Computed values

Task: estimate the DD-r²SCANH with spin-orbit coupling result for Zr3Ti6SbO20 in P1.
Answer: excess of the least direct gap over the band gap by DD-r2SCANH 0.02 eV

Q: What does r2SCAN give for hexagonal ZrO in P-62m?
A: The mean surface energy of the equilibrium shape is 1.72 J/m², the share of the equilibrium shape on its main form of face is 58 %, the flatness of the equilibrium shape is 1.13, the elongation of the equilibrium shape is 1, the sphericity of the equilibrium shape is 0.93 and the formation energy of a 5 nm particle is -2.727 eV per atom.

Q: What does HSE06 give for TaSbO5 in Cc?
A: The calculated band gap is 4.2 eV.

Task: estimate the HSE06+D3 result for LuW2SiS7 in P312.
Answer: formation energy -1.1 eV/atom

Task: estimate the r2SCAN result for Ti2MoN3 in R-3m.
Answer: formation energy -1.4 eV/atom

Q: What does optB86b-vdW give for KRu11O44(BrO3) in P1?
A: The calculated band gap is 0.4 eV.

Task: estimate the RPBE result for a (010)-oriented surface of Ni2InSb in Pmma.
Answer: adsorption energy of H by RPBE -0.46 eV

Task: estimate the r²SCAN+rVV10 result for a (100)-oriented surface of V8GaC4 in C2/m.
Answer: surface energy 3.0 J/m2

Q: What does r2SCAN give for NbCuAg in P4/nmm?
A: The density is 9.37 g/cm³, the energy above competing phases is 68 meV/atom, the cohesive energy is 4.33 eV/atom and the states at Fermi level is 0.48 per eV per atom.

Q: What does HSE06 give for ordered CuIn0.5Ga0.5O2 in P-3m1?
A: The volume is 12 Å³/atom.

Q: What does r2SCAN give for a (101)-oriented surface of PrAlO3 in I4/mcm?
A: The surface energy is 1.9 J/m2.

Task: estimate the r2SCAN result for Cd2ZnPSCl in Cc.
Answer: shear modulus 14 GPa and Young's modulus 37 GPa

Q: What does r2SCAN give for Ti2ReNi2Ga in Cmcm (remark: the magnetic order is undecided)?
A: The largest atomic moment is 0.35 μB, the magnetisation is 0.00 T, the size of the spin polarisation at Fermi level is 0.00 % and the lead of parallel spins over the best other order is -1 meV per magnetic atom.

Task: estimate the HSE06 result for La3GaO6 in Cmc21.
Answer: volume 16 Å³/atom

Task: estimate the r²SCAN+rVV10 result for a (230)-oriented surface of Sc4RuCl6 in Pbam (remark: may be polar).
Answer: surface energy 0.3 J/m2

Task: estimate the r2SCAN result for a (011)-oriented surface of Y2OsPtAl2 in Pmc21.
Answer: surface energy 1.4 J/m2

Q: What does r2SCAN give for Cs2Zr9Ru12Al5Sb2 in P3m1?
A: The formation energy is -0.6 eV/atom.

Q: What does rev-vdW-DF2 give for a (0001)-oriented surface of LuTe2 in P-3m1?
A: The work function is 5.9 eV.

Task: estimate the r2SCAN result for Fe3Ru in Fm-3m.
Answer: volume 12 Å³/atom

Task: estimate the r2SCAN result for a (2-1-12)-oriented surface of CaTi6C3O6 in P-31m.
Answer: work function 3.5 eV

Task: estimate the r2SCAN result for NaSc8HfW3C9F6 in Cm.
Answer: volume 13 Å³/atom

Task: estimate the r2SCAN result for Li2Y14IrO14I18Cl in P-1.
Answer: density 5.10 g/cm³, energy above competing phases 56 meV/atom and cohesive energy 5.26 eV/atom

Q: What does r²SCAN+rVV10 give for a (010)-oriented surface of LiAgF4 in C2/c?
A: The ionization potential is 9.1 eV.

Task: estimate the RPA, on RPBE's structures result for a (010)-oriented surface of Na4CaMgPd4 in Cmmm (sites: 2).
Answer: adsorption energy of H in the RPA -0.13 eV, adsorption energy of CO in the RPA 0.00 eV and adsorption energy of H less that of CO in the RPA -0.14 eV